Calculated properties

Mn5WSc4 (space group P4/mmm, tetragonal)
functional: GGA-PBEsol
lowest optical phonon at the zone centre (negative if imaginary): 55.93 cm⁻¹

SnPb4Se2Te3 (space group R3m, rhombohedral)
functional: GFN1-xTB (tight binding)
lowest optical phonon at the zone centre (negative if imaginary): 12.21 cm⁻¹

NiMoTi2 (space group P4/mmm, tetragonal)
functional: GGA-PBEsol
lowest optical phonon at the zone centre (negative if imaginary): 113.9 cm⁻¹

La2NiSi3 (space group P-62m)
functional: PET-OMat-S (machine-learned potential)
lowest optical phonon at the zone centre (negative if imaginary): 19.46 cm⁻¹

SrMnNiGa2 (space group C2)
functional: PET-OMat-S (machine-learned potential)
lowest optical phonon at the zone centre (negative if imaginary): 24.72 cm⁻¹

Na2TlInI4 (space group Imma)
functional: PET-MAD-S 1.6 (machine-learned potential)
lowest optical phonon at the zone centre (negative if imaginary): 19.59 cm⁻¹

SnAlZnSc (space group Pmmm, orthorhombic)
functional: LDA
lowest optical phonon at the zone centre (negative if imaginary): 104.5 cm⁻¹

Au9PdAg2 (space group C2/m, monoclinic)
functional: EAM (force field)
lowest optical phonon at the zone centre (negative if imaginary): 47.36 cm⁻¹

Ga2Mn2Yb (space group I4/mmm, tetragonal)
functional: MACE-MPA-0 (machine-learned potential)
remark: not the ground state
lowest optical phonon at the zone centre (negative if imaginary): 64.37 cm⁻¹

SnGe2STe2 (space group Imm2)
functional: PET-MAD-S 1.6 (machine-learned potential)
lowest optical phonon at the zone centre (negative if imaginary): -136.5 cm⁻¹

InScPo2 (space group P-3m1, trigonal)
functional: PET-MAD-S 1.6 (machine-learned potential)
lowest optical phonon at the zone centre (negative if imaginary): 34.72 cm⁻¹

CsLiZnTe2 (space group I-4m2)
functional: GGA-PBEsol
lowest optical phonon at the zone centre (negative if imaginary): 54.55 cm⁻¹
mean electronic relative permittivity: 6.329
long-wavelength refractive index (mean over directions): 2.516

Ga4Cu4La3 (space group I-43m, cubic)
functional: PET-OMat-S (machine-learned potential)
lowest optical phonon at the zone centre (negative if imaginary): 53.01 cm⁻¹

InCa2SbO6 (space group R3, rhombohedral)
functional: SevenNet-0+D3(BJ) (machine-learned potential)
lowest optical phonon at the zone centre (negative if imaginary): 147.5 cm⁻¹

AlMo3C2 MAX phase
functional: HSE
lowest optical phonon at the zone centre (negative if imaginary): 44.42 cm⁻¹

CdFe2Ti (space group P4/mmm, tetragonal)
functional: GGA-PBEsol
remark: doubtful
lowest optical phonon at the zone centre (negative if imaginary): 136.6 cm⁻¹